RS-DDH gives ordered Sr0.5Ca0.5O (P4/nmm, no. 129) (superlattice, 2/2 stacking) a theoretical band gap of 5.79 eV.
DFT (r2SCAN) gives NiCoAl (Cmcm) a bulk modulus of 180 GPa.
SevenNet-l3i5 (machine-learned potential) predicts that PbIrF6 (R-3, no. 148) has a ΔE_f of -1.90 eV atom⁻¹.
HISS gives Mg3ZnO2S2 (C2) a transverse sound velocity v_t of the polycrystalline aggregate of 3.340 km s⁻¹ and a Debye temperature (elastic) of 443.6 K.
DFT (LDA) gives Pb2Ge3SeTe4 (Imm2) a volume of 27.7 Å³/atom.
DFT (r2SCAN) predicts that NbAl2 (Cmmm, no. 65) (remark: without LO-TO splitting) has a highest optical phonon frequency at Γ of 385 cm⁻¹.
DFT-PBEsol gives Cs3AsS3 (R3m, no. 160) an orientationally averaged effective hole mass (harmonic average) of 1.924 m_0, a Hill-averaged shear modulus G_H of 6.36 GPa, a Young's modulus (Voigt–Reuss–Hill average) of 16.50 GPa, an elastic tensor component C11 of 18.09 GPa and an elastic tensor component C12 of 5.13 GPa.
HSE12s predicts that CdPbSe2 (Pmc21) has a lowest zone-center optical phonon frequency (negative if imaginary) of 18.94 cm⁻¹.
MACE-MPA-0 (machine-learned potential) predicts that PdNiBi (P-62m, no. 189) has a ΔE_f of 0.00 eV atom⁻¹.
PBEsol+DMFT gives BaRhSi3 (Fmm2, no. 42) a max. long-lived d moment (PM state) of 0.020 Bohr magnetons, a largest equal-time local magnetic moment of any d shell of 1.115 Bohr magnetons and an effective mass enhancement of 1.024.
PET-MAD-S 1.6 (machine-learned potential) gives Ca2HfZrSbP3 (Pm) a lowest zone-center optical phonon frequency (negative if imaginary) of 69.27 cm⁻¹.
TASK predicts that ordered W0.75Mo0.25Se2 (P-6m2, no. 187) (with the lattice vectors of W3MoS8) has a theoretical band gap of 0.98 eV.